Formula & Space group & Functional & Surface formation energy [J/m^2] \\
\hline
(2 1 1)-oriented V₆GaSn surface & Pm3̄, No. 200 & DFT (r2SCAN) & 2.07 \\